Simulation summary

| crystal | system | functional | remark | result |
|---|---|---|---|---|
| gas-phase reaction TiCl4(SMe2) → TiCl4 + Me2S | - | a collision-limit estimate on r2SCAN-D4//PBE0-D3(BJ) | not checked against measurements; at the collision or kT/h limit | log10 k∞ (s⁻¹), upper bound, 300 °C 13.1 |
| gas-phase reaction SnMe3Ph → SnMe3 + Ph | - | a collision-limit estimate on r2SCAN-D4//PBE0-D3(BJ) | not checked against measurements | log10 k∞ (s⁻¹), upper bound, 200 °C -14.4; log10 k∞ (s⁻¹), upper bound, 300 °C -8.6; log10 k∞ (s⁻¹), upper bound, 400 °C -4.5 |
| gas-phase reaction LaCl3 → LaCl2 + Cl | - | a collision-limit estimate on PBE0-D3(BJ) | not checked against measurements | log10 k∞ (s⁻¹), upper bound, 200 °C -40.1; log10 k∞ (s⁻¹), upper bound, 300 °C -30.2; log10 k∞ (s⁻¹), upper bound, 400 °C -23.2 |
| gas-phase reaction IrCp(chd) → IrCp + chd | chd: 1,3-cyclohexadiene | a collision-limit estimate on ωB97M-V//PBE0-D3(BJ) | not checked against measurements | log10 k∞ (s⁻¹), upper bound, 200 °C -29.3; log10 k∞ (s⁻¹), upper bound, 300 °C -20.5; log10 k∞ (s⁻¹), upper bound, 400 °C -14.4 |
| gas-phase reaction Ge(MeCp)2 → Ge(MeCp) + MeCp | - | a collision-limit estimate on r2SCAN-D4//PBE0-D3(BJ) | not checked against measurements | log10 k∞ (s⁻¹), upper bound, 200 °C -6.7; log10 k∞ (s⁻¹), upper bound, 300 °C -2.0; log10 k∞ (s⁻¹), upper bound, 400 °C 1.3 |
| the gas-phase reaction Mo(NtBu)2(NEt2)2 → Mo(NtBu)2(NEt2) + NEt2 | - | a collision-limit estimate on ωB97M(2)//PBE0-D3(BJ) | not checked against measurements | log10 k∞ (s⁻¹), upper bound, 200 °C -14.3; log10 k∞ (s⁻¹), upper bound, 300 °C -8.0; log10 k∞ (s⁻¹), upper bound, 400 °C -3.7 |
| the gas-phase reaction YCl3(OH2) → YCl3 + H2O | - | a collision-limit estimate on ωB97M(2)//PBE0-D3(BJ) | not checked against measurements | log10 k∞ (s⁻¹), upper bound, 200 °C 3.5; log10 k∞ (s⁻¹), upper bound, 300 °C 5.7; log10 k∞ (s⁻¹), upper bound, 400 °C 7.3 |
| gas-phase reaction SiH3(OPh) → SiH3 + OPh | - | a collision-limit estimate on PBE0-D3(BJ) | not checked against measurements | log10 k∞ (s⁻¹), upper bound, 200 °C -21.8; log10 k∞ (s⁻¹), upper bound, 300 °C -14.7; log10 k∞ (s⁻¹), upper bound, 400 °C -9.8 |
| gas-phase reaction Co(SiCl3)(CO)4 → Co(CO)4 + SiCl3 | - | a collision-limit estimate on ωB97M-V//PBE0-D3(BJ) | not checked against measurements | log10 k∞ (s⁻¹), upper bound, 200 °C -6.7; log10 k∞ (s⁻¹), upper bound, 300 °C -1.9; log10 k∞ (s⁻¹), upper bound, 400 °C 1.5 |
| the gas-phase reaction [V(NH2)4]2 → 2 V(NH2)4 | - | a collision-limit estimate on ωB97M-V//PBE0-D3(BJ) | not checked against measurements; spin-contaminated; a ground state's spin is unsure | log10 k∞ (s⁻¹), upper bound, 200 °C 12.0 |
| gas-phase reaction TeCl(NCO) → TeCl + NCO | - | a collision-limit estimate on ωB97M(2)//PBE0-D3(BJ) | not checked against measurements; spin-orbit coupling is treated only roughly | log10 k∞ (s⁻¹), upper bound, 200 °C -10.6; log10 k∞ (s⁻¹), upper bound, 300 °C -5.8; log10 k∞ (s⁻¹), upper bound, 400 °C -2.4 |
| gas-phase reaction SiCp(NMe2)3 → Si(NMe2)3 + Cp | - | a collision-limit estimate on ωB97M(2)//PBE0-D3(BJ) | not checked against measurements | log10 k∞ (s⁻¹), upper bound, 200 °C -14.7; log10 k∞ (s⁻¹), upper bound, 300 °C -8.5; log10 k∞ (s⁻¹), upper bound, 400 °C -4.1 |
| gas-phase reaction YCl2(NH2) → YCl2 + NH2 | - | a collision-limit estimate on ωB97M-V//PBE0-D3(BJ) | not checked against measurements | log10 k∞ (s⁻¹), upper bound, 200 °C -29.3; log10 k∞ (s⁻¹), upper bound, 300 °C -21.1; log10 k∞ (s⁻¹), upper bound, 400 °C -15.3 |
| gas-phase reaction Ta(NMe2)3 → Ta(NMe2)2 + NMe2 | - | a collision-limit estimate on ωB97M(2)//PBE0-D3(BJ) | not checked against measurements | log10 k∞ (s⁻¹), upper bound, 200 °C -21.2; log10 k∞ (s⁻¹), upper bound, 300 °C -14.1; log10 k∞ (s⁻¹), upper bound, 400 °C -9.1 |
| the gas-phase reaction SiCl2(NHMe2) → SiCl2 + HNMe2 | - | a collision-limit estimate on CCSD(T)//PBE0-D3(BJ) | not checked against measurements | log10 k∞ (s⁻¹), upper bound, 200 °C 5.8; log10 k∞ (s⁻¹), upper bound, 300 °C 8.0; log10 k∞ (s⁻¹), upper bound, 400 °C 9.6 |
| gas-phase reaction AlMeF2 → AlF2 + Me | - | a collision-limit estimate on r2SCAN-D4//PBE0-D3(BJ) | not checked against measurements | log10 k∞ (s⁻¹), upper bound, 200 °C -18.3; log10 k∞ (s⁻¹), upper bound, 300 °C -11.9; log10 k∞ (s⁻¹), upper bound, 400 °C -7.5 |
| gas-phase reaction AlCl(OH)2 → AlCl(OH) + OH | - | a collision-limit estimate on PBE0-D3(BJ) | not checked against measurements | log10 k∞ (s⁻¹), upper bound, 200 °C -38.1; log10 k∞ (s⁻¹), upper bound, 300 °C -28.3; log10 k∞ (s⁻¹), upper bound, 400 °C -21.5 |
| gas-phase reaction PMe2(OSiMe3) → PMe2 + OSiMe3 | - | a collision-limit estimate on ωB97M-V//PBE0-D3(BJ) | not checked against measurements | log10 k∞ (s⁻¹), upper bound, 200 °C -26.8; log10 k∞ (s⁻¹), upper bound, 300 °C -18.7; log10 k∞ (s⁻¹), upper bound, 400 °C -13.0 |
| gas-phase reaction PbF3 → PbF2 + F | - | a collision-limit estimate on ωB97M-V//PBE0-D3(BJ) | not checked against measurements | log10 k∞ (s⁻¹), upper bound, 200 °C 0.4; log10 k∞ (s⁻¹), upper bound, 300 °C 3.2; log10 k∞ (s⁻¹), upper bound, 400 °C 5.1 |
| gas-phase reaction SnMeCl3 → SnMeCl2 + Cl | - | a collision-limit estimate on ωB97M(2)//PBE0-D3(BJ) | not checked against measurements | log10 k∞ (s⁻¹), upper bound, 200 °C -23.7; log10 k∞ (s⁻¹), upper bound, 300 °C -16.5; log10 k∞ (s⁻¹), upper bound, 400 °C -11.4 |
| the gas-phase reaction Y(hmds)3 → Y(hmds)2 + hmds | hmds: bis(trimethylsilyl)amido | a collision-limit estimate on r2SCAN-D4//PBE0-D3(BJ) | not checked against measurements; the functionals disagree widely | log10 k∞ (s⁻¹), upper bound, 200 °C -28.3; log10 k∞ (s⁻¹), upper bound, 300 °C -19.4; log10 k∞ (s⁻¹), upper bound, 400 °C -13.1 |
| gas-phase reaction PH2Et → PH2 + Et | - | a collision-limit estimate on ωB97M(2)//PBE0-D3(BJ) | not checked against measurements | log10 k∞ (s⁻¹), upper bound, 200 °C -13.5; log10 k∞ (s⁻¹), upper bound, 300 °C -7.8; log10 k∞ (s⁻¹), upper bound, 400 °C -3.8 |
| gas-phase reaction InCl2(OSiH3) → InCl(OSiH3) + Cl | - | a collision-limit estimate on ωB97M(2)//PBE0-D3(BJ) | not checked against measurements | log10 k∞ (s⁻¹), upper bound, 200 °C -22.9; log10 k∞ (s⁻¹), upper bound, 300 °C -15.9; log10 k∞ (s⁻¹), upper bound, 400 °C -11.0 |
| gas-phase reaction GeCl3(NC4H8) → GeCl3 + NC4H8 | NC4H8: pyrrolidino | a collision-limit estimate on CCSD(T)//PBE0-D3(BJ) | not checked against measurements | log10 k∞ (s⁻¹), upper bound, 200 °C -14.7; log10 k∞ (s⁻¹), upper bound, 300 °C -8.6; log10 k∞ (s⁻¹), upper bound, 400 °C -4.3 |